Calculated properties

Ti substituting for one Si atom at a depth of 0.5 Å in Si-terminated tetragonal MoSi2(112) (Ti relaxes off the site) was studied in r²SCAN+rVV10 on rescaled rev-vdW-DF2 geometries (remark: the same calculation in rev-vdW-DF2 missed its lab check on pure metals), where its substitution energy of Ti for Si relative to bulk Ti and bulk Si equals 0.08 eV and its E_seg (vs. equivalent site 4.4 Å deep, negative when this site is preferred) equals -0.50 eV.
RuSi thermal ALD (Ru(CO)5/purge/SiCl4/purge/H2/purge) on RuSi(110) (CsCl-type, Ru/Si-terminated) (doses: 10 Pa for 2 s then 100 Pa for 10 s then 100 Pa for 10 s, with 5 s purges) was studied in a mean-field microkinetic model on RPBE//rev-vdW-DF2 (worse than guessing on published processes) (remark: this model missed its lab check; growth from the precursor alone may be false; the model has no sink for the precursor's carbon, so any that stays limits growth; unlimited, CVD-like growth from an endless supply of gas, off the film's composition), where its net Ru deposition per ALD cycle at 400 °C equals 560 atoms/nm² and its net Si deposition per ALD cycle at 400 °C equals 0.00 atoms/nm².
Within r²SCAN-D4//ωB97X-D3(BJ), the Mo(NH2)⁻ + O dissociation channel of electron attachment to an isolated MoO(NH2) molecule (remark: not checked against measurements) is found to have a thermochemical threshold at 0 K of 6.23 eV.
A Ga atom (bonded to 4 O; 3.42 Å from the defect) at an O vacancy holding two H (charge +2; as one H on metal and a hydroxyl; the missing O was bonded to 1 In, 1 Ga and 2 Zn; nearest metals Zn at 1.7 Å, Ga at 2.0 Å, Zn at 2.1 Å, In at 3.0 Å and Ga at 3.4 Å) in amorphous oxide with a metal composition of In:Ga:Zn = 3:1:2 was studied in HSE06 on r²SCAN geometries (remark: such values missed their lab check; a learned potential made the glass; includes a lasting rearrangement of the glass), where its ⁷¹Ga C_Q equals -14.8 MHz.
the reaction SbH2F(g) → SbHF(g) + H(g) was studied in PBE0-D3(BJ)//ωB97X-D3(BJ) (remark: not checked against measurements), where its D_0 equals 2.65 eV.
gas-phase elimination of an atomic fluorine anion from SnF(OH)2⁻ to leave Sn(OH)2 was studied in ωB97M-V//ωB97X-D3(BJ) (remark: not checked against measurements), where its 0 K dissociation energy equals 2.89 eV.
the reaction CH3CHC* → CH2CHC* + H* on Si-terminated IrSi(011) (axes b < a < c) was studied in harmonic transition-state theory on RPBE//rev-vdW-DF2, where its log10 of the forward rate constant in s⁻¹ at 200 °C equals 2.9, its log10 of the forward rate constant in s⁻¹ at 300 °C equals 4.6, its log10 of the forward rate constant in s⁻¹ at 400 °C equals 5.8 and its lg(k_rev/s⁻¹) at 300 °C, site-normalised, unit coverages equals 5.0.
Within r²SCAN + Boltzmann transport, Al-adsorbed bcc Mo(211), 1 Al atom per simulation cell (146 Å² surface cell) (remark: this method missed its lab check) is found to have a surface diffuseness 1 − p (0 = fully specular) of 0.572, a surface-scattering contribution to the resistivity–thickness product per surface, thick-film limit, averaged over current directions of 6.56 μΩ cm nm, a (ρ − ρ_bulk)·d per surface of a thick film, current parallel to [1-1-1] of 5.79 μΩ cm nm, a (ρ − ρ_bulk)·d per surface of a thick film, current parallel to [01-1] of 7.34 μΩ cm nm, an effective diffuse-scattering area per defect of 27.5 Å² and a rise in ρd above the clean-surface value, normalised to one defect per nm² of 3.16 μΩ cm nm.
Within ωB97M-V//ωB97X-D3(BJ), dissociative electron attachment to gas-phase PdCl yielding Cl⁻ and Pd (remark: not checked against measurements) is found to have a thermochemical threshold at 0 K of -0.78 eV.
Within PBEsol on r²SCAN+rVV10 geometries, a vacant O site at the 180° domain wall lying in the (010) plane of the polar o-phase (Pca2₁) of HfO2 (with the tetragonal pattern reversed and the polar layers in register, which is locally Pbca, charge +2, defect at (0.25, 0.25, 0.25) of the non-polar parent's cell, 4-fold O site, one defect per 53 Å² of wall, wall moving with oxygen crossing the cation plane) (remark: not checked against measurements; uncorrected for its images' field, which can attract the wall) is found to have an Eb (wall step through the defect, easier direction) of 1.212 eV, an energy barrier for the domain wall to step through the defect in the harder direction of 1.257 eV, a maximum cumulative energy rise as the domain wall passes the defect, easier direction of 1.318 eV and an overall DW propagation barrier across the defect site (harder direction) of 1.318 eV.
Within DFT (r2SCAN), an O atom (bonded to 4 In; 2.91 Å from the defect) at an O vacancy (charge +2; the missing O was bonded to 3 In and 1 Zn; nearest metals In at 2.1 Å, In at 2.2 Å, Zn at 2.3 Å, In at 2.7 Å and Zn at 3.2 Å) in a-InZnO (In:Zn = 2:1) (remark: not checked against measurements; a learned potential made the glass; includes a lasting rearrangement of the glass; without the cell's charged background, about 0.2 eV higher per unit of positive charge; with the core hole its sign may differ) is found to have a ΔEB(O 1s, initial state) with respect to the pristine-film O average of -0.03 eV and an initial-state O 1s core-level shift (CLS) from the same atom's binding energy in the pristine structure of -0.04 eV.
Within PBE0-D3(BJ) on r²SCAN+rVV10 geometries, the reaction Si-N + H2 → Si-H + H-N of one molecule with one Si-N bond in Si3N4 in non-crystalline form (at one 1.74 Å bond picked as typical, with the attacked Si bonded to 4 N, and the leaving N to 3 Si at angles of 93° and 145° to the bond) (remark: barely checked against measurements; a learned potential made the glass; other bonds change too; probably about 0.2 eV too low, to judge by coupled cluster on molecules; the attacked bond doesn't fully break) is found to have a barrier height ΔE‡ relative to the infinitely separated molecule and glass of 2.23 eV and a ΔE‡ relative to the molecule's lowest minimum beside the bond of 1.16 eV.
An O atom (bonded to 2 In and 1 Ga; 1.64 Å from the defect) at interstitial H (charge -1; as a hydroxyl; nearest metals Ga at 2.5 Å, Ga at 2.6 Å, Zn at 2.6 Å, In at 2.7 Å and Ga at 2.8 Å) in a-InGaZnO4 obtained at a quenching rate of 270 K ps⁻¹ was studied in DFT (r2SCAN) (remark: not checked against measurements; a learned potential made the glass; it may ionize in a larger cell; metals trap two of the electrons, and in HSE06 such forms are almost never as stable as charge +1; includes a lasting rearrangement of the glass; without the cell's charged background, about 0.2 eV higher per unit of positive charge; with the core hole its sign may differ), where its ΔEB(O 1s, initial state) with respect to the pristine-film O average equals 0.23 eV and its initial-state O 1s core-level shift (CLS) from the same atom's binding energy in the pristine structure equals 0.30 eV.
The reaction H(g) + H* → H2(g) (abstraction by a radical) at a surface C atom on H-covered diamond(111) (0.88 nm² cell) was studied in transition-state theory on HSE06-D3(BJ)//r²SCAN+rVV10 (remark: r2SCAN+rVV10 missed its lab check on barriers), where its log10(rate/s⁻¹) per free site from the gas at 1 Torr, 700 °C equals 5.1, its log10(rate/s⁻¹) per free site from the gas at 1 Torr, 900 °C equals 5.2 and its log10(rate/s⁻¹) per free site from the gas at 1 Torr, 1100 °C equals 5.3.
Within DFT (LDA), Sr2TiO4 in the Ruddlesden-Popper structure ((001) film at +0.5% biaxial strain, space group I4/mmm) (remark: not checked against measurements) is found to have an energy cost of straining the stress-free cell of 4.5 meV per formula unit and an average in-plane stress σ_avg (> 0 for tension) of 1.5 GPa.
Si substituting for Ti at the metastable form of the coincidence interface of C54 TiSi2(001) with N-terminated TiN(111) (substituting for Ti 0.7 Å from the interface plane, one antisite atom per 1.38 nm², matched at 7:19 surface cells, rotated by 4.2°, TiN strained by -3.1% and -3.6%, with a the shortest axis and c the longest) was studied in DFT (r2SCAN) (remark: not checked against measurements; an idealized interface, with no sites tried inside the TiN; the clean interface may be only metastable), where its energy of the segregated solute minus that of the solute on a substitutional site in bulk TiSi2 equals -2.18 eV.
Within hybrid DFT (HSE06), an O vacancy with added N near the interface of orthorhombic Hf0.5Zr0.5O2(100) on amorphous SiO2 (0.7 Å into the orthorhombic Hf0.5Zr0.5O2 from interface 1) (remark: one site in one model) is found to have a net spin moment, q = +2 of 1 μ_B, a shortest interatomic distance from the N atom to a bonded neighbour, O, charge state +2 of 1.341 Å, an IAO atomic charge of N for the defect in charge state +2 of -0.31 e and a Hirshfeld spin population of the most spin-polarized atom, N, charge state +2 of 0.56 μ_B.
the dipolar dissociation (DD) channel e⁻ + OsBr4 → Br⁻ + [OsBr3]⁺ + e⁻ (gas phase) was studied in r²SCAN-D4//ωB97X-D3(BJ) (remark: not checked against measurements; a ground state's spin is unsure), where its thermochemical threshold at 0 K equals 7.62 eV.
Within rev-vdW-DF2, atomic H on acac-precovered Ru(0001) (1.9 acac/nm²) (1.59 nm² cell, acac: acetylacetonate) (remark: this method missed its lab check on clean surfaces) is found to have a formation energy referenced to gas-phase H2 of -0.58 eV.
An In atom (bonded to 5 O at 2.04 to 2.19 Å; 3.1 Å from the defect's centre; 3.4 Å into the amorphous InGa3Zn2O8 from the interface) at C on O's site with added H (charge +4; spin moment 1 μB; 1.0 Å into the amorphous InGa3Zn2O8 from the interface) in a stack of amorphous HfO2 on amorphous InGa3Zn2O8 was studied in PBEsol ΔSCF on HSE06 geometries (remark: atoms' shifts narrowly missed their lab check; one small model of the interface; the mean of any spin-split line; includes a wider rearrangement of the stack; atoms move off their sites; a lower structure may be missing), where its In 3d XPS peak shift toward higher binding energy from the average position inside the amorphous InGa3Zn2O8 before the defect is introduced equals 0.43 eV.
Sc-doped zinc-blende AlN (25% of cations replaced) (stress-free, one quasi-random Al36Sc12N48 cell) was studied in r²SCAN+rVV10, where its mean qB(Al) equals 2.48 e, its mean qB(Sc) equals 1.87 e and its mean qB(N) equals -2.33 e.
A Ga atom (neighbours O at 1.82, 1.84, 1.87 and 1.89 Å; nearest metal Zn at 2.96 Å; 6.97 Å from the defect) at an O vacancy (charge +1; the missing O was bonded to 2 Ga and 1 Zn; nearest metals Zn at 2.0 Å, Ga at 2.3 Å, Ga at 2.4 Å, Ga at 3.0 Å and In at 3.4 Å) in amorphous oxide with a metal composition of In:Ga:Zn = 1:3:2 was studied in DFT (r2SCAN) (remark: not checked against measurements; a learned potential made the glass; this method's Ga and In couplings were 30 to 70% too small in two measured radicals; the isotropic part lacks core polarization; this form is never the stable one in HSE06), where its isotropic hyperfine coupling a_iso of gallium-69 equals 43.7 MHz, its ⁶⁹Ga hyperfine tensor principal component with the smallest absolute value equals 41.5 MHz, its principal ⁶⁹Ga hyperfine coupling constant of intermediate magnitude equals 42.2 MHz and its principal value of A(⁶⁹Ga) with the largest magnitude equals 47.5 MHz.
Within HISS, oxygen vacancy near the GeO2/Ge(001) interface (3.5 Å into the amorphous GeO2 from interface 2, at a site bonded to 2 Ge) (remark: one site in one model; one charge is only metastable; the same calculation in HSE06 missed its lab check) is found to have an ε(+2/+1) − E_VBM, Ge of -0.42 eV, an ε(+2/0) − E_VBM, Ge of -0.60 eV, an ε(+1/0) − E_VBM, Ge of -0.79 eV, an ε(0/-1) − E_VBM, Ge of 1.21 eV and an ε(-1/-2) − E_VBM, Ge of 1.57 eV.
Within r²SCAN-D4//ωB97X-D3(BJ), F⁻ formation from C2F5CH=CH2 by gas-phase DEA with CH2CHCF2CF2 as the neutral co-product (parent molecule: 3,3,4,4,4-pentafluoro-1-butene) (remark: not checked against measurements) is found to have a thermochemical threshold at 0 K of 1.92 eV.
Within B3LYP-D4/C-PCM, the first transition state in the aqueous cleavage of the Si-O bond of SiF3-OB(OH)3⁻ (a cluster model of borosilicate glass) by HF (3 further explicit waters, etchant at 1 mol/L, associative path; at this point: Si-F forms) is found to have a Si-O bond distance (bond to the leaving group) of 1.578 Å, an imaginary frequency magnitude of 97 cm-1, a Si-F distance (forming bond) of 2.453 Å and a ∠(incoming group···central atom–leaving group) of 83 °.
Within B3LYP-D4/C-PCM with no outer waters, [WO(O2)2(H2O)2] in aqueous solution (distorted pentagonal bipyramidal, singlet, ligand bound by 4 O; ligand, in any protonation state: peroxide) is found to have an oxygen–hydrogen bond length for the most positive hydrogen of 0.975 Å, a zero-point vibrational energy (ZPVE) of 170.1 kJ mol⁻¹ and a coordination number of the W center of 7.
a shorted capacitor of tetragonal (P4mm) BaTiO3 (001) between SrO-ended SrRuO3(001) electrodes (17 cation planes thick, ending in TiO2, cubic perovskite SrRuO3 strained to fit the film, abrupt single-domain model, with Hf in place of all the outermost cations at its top interface, polarized away from the top interface) was studied in RPBE on r²SCAN+rVV10 geometries (remark: not checked against measurements; a band edge may be pinned at the Fermi level), where its E⊥ in the film (normal to the film plane, negative if opposing P) equals -1.9 MV/cm.
the gas-phase dissociative ionization e⁻ + MoCp2H2 → MoCpH2⁺ (rearranged) + Cp + 2 e⁻ was studied in ωB97M-V//ωB97X-D3(BJ) (remark: not checked against measurements), where its thermochemical threshold at 0 K equals 11.53 eV.
one Ta atom on free-standing monolayer 1T-PtSe2 with one Se vacancy in the upper face was studied in RPBE on r²SCAN+rVV10 geometries (remark: not checked against measurements; may not be converged; assumes that the spin changes freely; a lower state that displaces an atom of the sheet isn't counted; a site away from the opening is lower), where its penetration barrier through the sheet from the most stable site equals 3.22 eV.
an isolated Zn⁰–W⁰ atom pair (lowest electronic state found, spin-unrestricted) was studied in scalar-relativistic r²SCAN, where its spin-squared expectation value ⟨S²⟩ at 0.8 Å equals 2.02, its spin-squared expectation value ⟨S²⟩ at 0.9 Å equals 2.02, its spin-squared expectation value ⟨S²⟩ at 1 Å equals 2.02, its spin-squared expectation value ⟨S²⟩ at 1.1 Å equals 2.10, its spin-squared expectation value ⟨S²⟩ at 1.2 Å equals 2.13 and its spin-squared expectation value ⟨S²⟩ at 1.3 Å equals 6.04.
Within ωB97M-V/SMD//B3LYP-D4 with no outer waters, [TaF5(H2O)2] in aqueous solution (capped octahedral, singlet) is found to have a smallest Ta–F Wiberg bond index (WBI) of 0.66, a largest WBI among the Ta–F bonds of 0.73 and a tantalum–water Wiberg bond order (WBO) of 0.34.
An O atom (bonded to 3 In at 2.05 to 2.09 Å) in amorphous In-Ga-Zn oxide (In:Ga:Zn = 2:1:1) (defect-free, quenched sample 3) was studied in LAK on r²SCAN geometries (remark: such values missed their lab check; a learned potential made the glass), where its oxygen-17 quadrupolar coupling C_Q equals 4.36 MHz.